First-principles data

formula & space group & method & net moment [μB per atom] \\
\hline
ZrNbP & Pnma & DFT (r2SCAN) & 0.00 \\
hexagonal GaGeMg & P$\bar{6}$2m & DFT (r2SCAN) & 0.00 \\